First-principles data

compound & symmetry & case & functional & remark & result \\
\hline
low-cristobalite SiO$_2$(101) (single-silanol coverage: 4.9 nm⁻²) & - & band of the O-H stretch of OH bonded to Si (one mode per cell) at the reacting site before the step Hf-O-H* + TiCl4 → Hf-O-TiCl3* + HCl (earlier: HfCl4 binds at O-H and loses Cl as HCl, then H2O replaces the grafted group's Cl with OH, releasing HCl (three times)), computational cell 1.6 nm² in area & r2SCAN+rVV10 & not checked against measurements & infrared intensity I$_⊥$ (per cell, field perpendicular to the surface plane) 7.5 km/mol \\
MgZnO$_2$ in space group Pmc2₁ with 3.12% Si substitution on the Zn sublattice, 6.6×10²⁰ cm⁻³ & - & ordered alloy phase, periodic dopants in the neutral charge state, undoped r2SCAN lattice vectors, spin-orbit effects omitted & r²SCAN & the same calculation in HSE06 missed its lab check & Drude optical mass parallel to a for the undoped host bands rigidly filled with the same number of conduction electrons 0.496 mₑ; optical effective mass along b of the undoped host in the rigid-band approximation at the same electron concentration 0.516 mₑ; c-axis optical effective mass of the undoped host at the same electron density in the rigid-band approximation 0.505 mₑ \\
single Re atom on freestanding 1T-PtSe$_2$ monolayer with two Se vacancies at nearest sites on opposite faces & - & - & HSE06+rVV10 on r2SCAN+rVV10 geometries & the same calculation in r2SCAN+rVV10 missed its lab check; may not be converged & ΔE$_{TS}$ for atom permeation, referenced to the gas-phase atom -4.40 eV \\
bare Cu(111) & - & N atom (bonded to 2 C and Ge, and to Cu of the surface) of intact adsorbed Ge(NMe2)4, coverage 1.14 per nm² & RPBE ΔSCF on r2SCAN+rVV10 geometries & not checked against measurements; the hole is probably overscreened in this small cell & core-level N 1s binding-energy shift (relative to N bonded to 2 C and Ge in gaseous Ge(NMe2)4, after adding the adsorbate-free surface's work function) 0.43 eV \\
p-OSG (SiCOH) with 2 CH3 per 3 Si (cell composition Si$_{27}$C$_{18}$O$_{45}$H$_{54}$) & - & reaction Si-CH3 + HBr → Si-Br + CH4 of one molecule with one Si-CH3 bond, one bond picked for low TS energy, initial length 1.84 Å, attacked Si coordination: 3 O + 1 C, leaving C coordination: 3 H + 1 Si (111°, 111°, 112° to the bond), values at the TS & r2SCAN+rVV10 & the glass is a bond-switching model & net Bader charge of the silicon atom under attack 3.16 e; Bader charge on the leaving C atom -0.31 e; partial charge (Bader) on the molecule's Br -0.70 e; Bader charge q(H) of the transferred atom 0.00 e \\
α-aluminum oxide & - & Ru$_\text{Al}$, charge 0, spin 1/2, about C3 symmetry, nucleus: Al with 6 O at 1.85 to 1.97 Å, 2.81 Å from the atom with the most spin, mean of 3 alike & HSE & the isotropic part lacks core polarization & ²⁷Al Fermi contact coupling A$_{iso}$ 4.95 MHz; axial part b of the aluminum-27 hyperfine interaction (A∥ = A$_{iso}$ + 2b) 0.79 MHz \\
the reaction SiHCl3* → SiHCl2* + Cl* on Co/Si-terminated CoSi(100) precovered with 4.3 PF3 per nm² & - & 1.17 nm² cell & rev-vdW-DF2 & this method missed its lab check on clean surfaces' barriers; the saddle has no imaginary mode on a rigid slab; an earlier saddle may be higher; it binds differently on the clean surface & ΔE$_a$,app (covered − clean), with gas-phase reference states 1.77 eV \\
amorphous gallium-zinc oxide (5:1 Ga:Zn) & - & O atom (neighbours Ga at 1.75 Å (which has 4 O), Ga at 1.78 Å (4 O)), pristine structure from quench run 5, 1 eV line broadening, absolute energy scale set by the measured peak of ZnO & LAK with a full core hole on r2SCAN geometries & not checked against measurements; a learned potential made the glass & O K-edge absorption cross section at the 1st of 5 peaks 0.93 Mb; maximum cross-section σ$_{max}$ of O K-edge absorption peak 2 of 5 0.89 Mb; O K-edge XAS peak height (absolute cross section, 3rd of 5 peaks) 0.48 Mb; O K-edge XAS intensity at the top of peak 4 of 5 (as a cross section) 0.47 Mb; O K-edge XAS intensity at the top of peak 5 of 5 (as a cross section) 0.40 Mb \\
bare Mo(110) & - & C atom (bonded to 2 H, N and C, and to Mo of the surface) of intact adsorbed Hf(NEt2)4, coverage 0.65 per nm² & r2SCAN ΔSCF on r2SCAN+rVV10 geometries & its lab check passed, but had no case like this & binding energy of the C 1s photoemission line (zero at the Fermi level, calibrated using one measured line) 285.53 eV \\
wurtzite gallium nitride & - & Sc$_\text{Ga}$-N$_\text{i}$ associate, charge +2, spin 1/2, about Cs symmetry, nucleus: Ga with 4 N at 1.89 to 2.04 Å, 2.04 Å from the atom with the most spin, mean of 2 alike & PBEsol on HSE06 geometries & - & ⁶⁹Ga quadrupolar coupling constant C$_Q$ 62.9 MHz; net unpaired spin inside the atomic Voronoi polyhedron 0.036 electrons \\
amorphous Al$_2$O$_3$ capacitor with Mo(110) electrodes and 6.2 excess O atoms per nm² & - & O atom (bonded to 3 Al at 1.75 to 1.94 Å; 2.4 Å from the defect's centre; 3.0 Å into the amorphous Al2O3 from the electrode's outer plane) at an O vacancy (1.2 Å outside the electrode's outer plane) in a stack & r2SCAN ΔSCF & atoms' shifts narrowly missed their lab check; one small model of the interface; the stack has a lower, rebuilt form; the oxide's binding energies are probably too high & O 1s CEBE (zero at E$_F$, scale calibrated to one measured line) 531.29 eV \\
amorphous gallium-zinc oxide (2:1 Ga:Zn) & - & Ga atom (bonded to 4 O; 3.71 Å from the defect) at an O vacancy (charge 0; the missing O was bonded to 3 Ga; nearest metals Ga at 1.3 Å, Ga at 1.8 Å, Ga at 2.9 Å, Zn at 3.4 Å and Ga at 3.5 Å) & HSE06 on r2SCAN geometries & such values missed their lab check; a learned potential made the glass; includes a lasting rearrangement of the glass & ⁷¹Ga quadrupolar coupling constant C_Q -16.8 MHz \\
O vacancy in amorphous In–Ga–Zn–O with a cation ratio In:Ga:Zn of 3:1:2 & - & 168-atom cell, configuration 6 & HISS + transition-state theory with r2SCAN prefactors & a learned potential made the glass; not checked against measurements; corrected for the glass's own relaxation; a lower path may be missing & defect diffusivity at 100 °C in charge state +2, as log10(D in cm²/s) -23.8; defect diffusivity at 200 °C in charge state +2, as log10(D in cm²/s) -19.0; defect diffusivity at 300 °C in charge state +2, as log10(D in cm²/s) -15.9; defect diffusivity at 400 °C in charge state +2, as log10(D in cm²/s) -13.6 \\
atomic N adsorbed on Ru(0001) precovered with 1.3 dmpd per nm² & - & 1.59 nm² cell, dmpd: 2,4-dimethylpentadienyl & optB88-vdW//rev-vdW-DF2 & the same calculation in rev-vdW-DF2 missed its lab check on clean surfaces; the clean surface's cell may differ in width & ΔΔE_ads vs. clean surface (positive = weaker binding) -0.03 eV \\
zinc-blende ZnSe & F$\bar{4}$3m, #216 & P$_\text{Zn}$, charge state +1, free-carrier scattering neglected, defect concentration 1 × 10²⁰ cm⁻³ & HSE06 (partly with r2SCAN force constants) + T-matrix and Boltzmann transport & the same calculation in r2SCAN missed its lab check on dopants that give free carriers; the defect's scattering is probably a little low; from a small supercell, whose images affect the defect strongly; rough, as an atom is too loosely held to be harmonic & ⟨τ$_{ph}$-def⁻¹⟩ at 0.5 THz (IFC perturbation only) 58 ns⁻¹; ⟨τ$_{ph}$-def⁻¹⟩ at 1 THz (IFC perturbation only) 110 ns⁻¹; ⟨τ$_{ph}$-def⁻¹⟩ at 1.5 THz (IFC perturbation only) 71 ns⁻¹; ⟨τ$_{ph}$-def⁻¹⟩ at 2 THz (IFC perturbation only) 53 ns⁻¹; ⟨τ$_{ph}$-def⁻¹⟩ at 3 THz (IFC perturbation only) 48 ns⁻¹ \\
a single Ga adatom on monolayer WSe2 & - & - & r2SCAN+rVV10 in VASP & this method missed its lab check on barriers & lowest hopping diffusion barrier 0.133 eV \\
an O vacancy holding one H in amorphous Ga-Sn oxide (Ga:Sn = 1:1) & - & charge +1, with H bonded to Sn at 1.88 Å, Sn at 1.96 Å, and 2.43 Å from the nearest O & r²SCAN & a learned potential made the glass; this method's wavenumbers just missed their lab check & harmonic ν$_{max}$ of H 1592 1/cm; Bader net charge on hydrogen -0.50 e \\
2H-MoSe$_2$ (space group P63/mmc) with I replacing 2.08% of the Se atoms (6.7×10²⁰ cm⁻³) & - & layered crystal in bulk form, neutral dopant superlattice, r2SCAN+rVV10 cell parameters of the undoped host, SOC excluded & r2SCAN on r2SCAN+rVV10 geometries & not checked against measurements & mag. moment/dopant 0.13 μ_B; magnetic moment of the iodine atom 0.00 μ_B; magnetization on the sites adjacent to I 0.10 μ_B \\
a free-standing (011) film of 8 cation layers cut from polar orthorhombic (Pca21) Hf0.5Zr0.5O2 & - & polar axis c, Hf and Zr in alternate planes, with 3 NH3 taken up on each face per 37 Å² cell & one-shot HSE06 on r2SCAN+rVV10 orbitals and geometries & not checked against measurements; the bare film is only metastable; it may have no barrier to the lower form; some molecules are loosely bound and turn easily; sensitive to the arrangement of H; only metastable & IE shift vs. bare film (from bulk E$_v$, avg. of both faces) -0.96 eV \\
amorphous 1:2:1 indium-gallium-zinc oxide & - & Ga atom (with a share of the trapped electrons; neighbours O at 1.92, 1.92 and 1.99 Å; nearest metal Zn at 2.44 Å; 1.73 Å from the defect) at an O vacancy holding one H (charge -1; as H on metal; the missing O was bonded to 2 In and 1 Ga; nearest metals Zn at 1.6 Å, Ga at 1.7 Å, In at 2.3 Å, In at 2.5 Å and In at 3.7 Å) & r²SCAN & such values missed their lab check; a learned potential made the glass; metals trap two of the electrons, and in HSE06 such forms are almost never as stable as charge +1 & ⁷¹Ga quadrupolar coupling constant C_Q -26.5 MHz; electric field gradient asymmetry parameter 0.72 \\
sinoite (disilicon dinitride oxide) & - & F$_\text{N}$ & r2SCAN with HSE06 band edges & the host's gap may be too narrow; the carriers probably lie mostly on the host's atoms & (0/-2) charge transition level above the VBM 4.79 eV; (0/-2) charge transition level below the CBM 1.82 eV \\
gas-phase ligand-exchange reaction CuI + SiCl$_4$ → CuCl + SiCl$_3$I & - & - & r2SCAN-D4//ωB97X-D3(BJ) & not checked against measurements; the saddle lies below the separated products & singlet TS enthalpy relative to isolated reactants (T = 298 K) -9.2 kJ/mol \\
a Ge dangling bond (backed by three Ge) with added F near the interface of nitrided GeO2 on Ge(001) & - & 0.9 Å into the Ge from interface 2 & HSE & one site in one model; the site was built around H, so may be tight; a lower structure may be missing; not checked against measurements & F binding energy at fixed charge state q = 0 (free-atom reference, positive = bound) 4.31 eV; E$_{bind}$ (isolated F atom reference, E$_F$ = E$_{VBM}$(Ge), > 0 if bound) 4.31 eV; binding energy relative to an isolated F atom with the Fermi level at Ge midgap (positive = bound) 4.04 eV; F binding energy with respect to the isolated atom, Fermi energy at the conduction-band edge of Ge (positive if binding is favourable) 3.71 eV \\
the reaction RuCl2(CO)3* + AlCl2* → RuCl(CO)3* + AlCl3* on Al/Ru-terminated RuAl(110) & - & - & harmonic transition-state theory on RPBE//rev-vdW-DF2 & the saddle has no imaginary mode on a rigid slab & log10 of the forward rate constant in s⁻¹ at 200 °C, per site at unit coverages 8.7; log10 of the forward rate constant in s⁻¹ at 300 °C, per site at unit coverages 9.4; log10 of the forward rate constant in s⁻¹ at 400 °C, per site at unit coverages 9.8; log10 of the reverse rate constant in s⁻¹ at 300 °C, per site at unit coverages 5.7 \\
Si$_{30}$C$_{10}$O$_{55}$H$_{30}$ supercell representing OSG (SiCOH) with 1 terminal methyl per 3 Si & - & reaction Si-CH3 + H2S → Si-SH + CH4 of one molecule with one Si-CH3 bond, a single typical 1.84 Å bond between the attacked Si (bound to 3 O, 1 C) and the leaving C (bound to 3 H, 1 Si, angles to the bond 110°, 111°, 111°) & r2SCAN on r2SCAN+rVV10 geometries & the same calculation in r2SCAN+rVV10 missed its lab check on reaction energies; the glass is a bond-switching model & energy of reaction (referenced to the free gas and pristine glass, with the byproduct desorbed to the gas phase, negative when favorable) -0.58 eV \\
ferroelectric Pca2_1 ZrO$_2$(001) film sandwiched between W(110) electrodes under short-circuit conditions & - & 8 cation planes thick, bcc W strained to fit the film, abrupt single-domain model, polarization counted from cubic fluorite, with 1/2 O removed and 1/2 F added for each outermost cation at its top interface, polarized toward the top interface, planes counted from the interface that the polarization points away from & r2SCAN+rVV10 & not checked against measurements & N(E$_F$) in cation plane 7 0.0089 per eV per cation; N(E$_F$) in cation plane 8 0.20 per eV per cation \\
Si dangling bond (backed by two Si and one O) with As in place of the Si near the interface of SiO2 on Si0.75Ge0.25(001) strained to Si & - & Si$_{0.75}$Ge$_{0.25}$ side of interface 2, d = 0.8 Å & TASK & one site in one model; shallow levels aren't counted & defect charge q stable over the whole Si$_{0.75}$Ge$_{0.25}$ bandgap 0.00 e \\
clean rutile-TiO$_2$(110) slab & - & surface O atom (bonded to 2 Ti, and to In of the adsorbate; level with the adsorbate-free surface's top heavy atom; one of 2 alike) beside the adsorbed product of the step InMe3 → InMe2* + Me*, 0.87 nm⁻² coverage & r2SCAN+rVV10 & the product may have lower forms & O-Ti bond length (min) 1.87 Å; maximum O–Ti bond length 1.96 Å; bond length between surface O and adsorbate In 2.24 Å \\
bilayer of GaSe-type Ga2SSe (Se-Ga-Ga-S from the bottom) on GaS sliding from AbbA BaaB to AbbA CbbC stacking & - & sites labeled bottom to top, uppercase for anions and lowercase for cations, strained to the same lattice parameter & HSE06-D3(BJ) on r2SCAN+rVV10 geometries & not checked against measurements & change in the electrostatic potential offset (upper vacuum plateau minus lower) -4.7 mV; magnitude of ΔP_2D/2 on switching (out-of-plane dipole per unit area) 0.021 pC/m \\
diamond cubic silicon & - & Pt$_\text{Si}$-C$_\text{i}$ associate, spin magnetic moments of 0 and 1 μB in charge states 0 and -1, respectively, metastable in charge state -1 & HSE & the same atoms are lower as another defect; the spin is unsure; such values missed their lab check & 0 K emission peak width (FWHM) for capture of a CBM electron by the 0 charge state 0.09 eV; emission bandwidth at 0 K for hole capture by a center of charge -1 0.09 eV \\
amorphous indium-zinc oxide (1:2 In:Zn) & - & O atom (bonded to 2 In and 2 Zn; to 2 In and 3 Zn without the defect; 2.68 Å from the defect) at interstitial H (charge -1; as a hydroxyl; nearest metals Zn at 2.4 Å, Zn at 2.5 Å, In at 2.9 Å, Zn at 3.0 Å and In at 3.1 Å) & HSE06 on r2SCAN geometries & such values missed their lab check; a learned potential made the glass; it may ionize in a larger cell; metals trap two of the electrons, and in HSE06 such forms are almost never as stable as charge +1; includes a lasting rearrangement of the glass & C_Q(¹⁷O) 1.29 MHz \\
InGaZnO4 & P2/m & Li on Zn's site next to Sn on Ga's site, Ga and Zn ordered in rows, charge +1, spin 1/2, about C1 symmetry, nucleus: O with 2 Ga at 1.97 to 1.98 Å and 1 Li at 2.14 Å, with the most spin & r2SCAN on HSE06 geometries & in a test radical the isotropic part was over 25% off the all-electron value & isotropic hyperfine interaction with the oxygen-17 nucleus -90.6 MHz; anisotropic part b of the ¹⁷O hyperfine interaction (A∥ = a$_{iso}$ + 2b) -98.4 MHz \\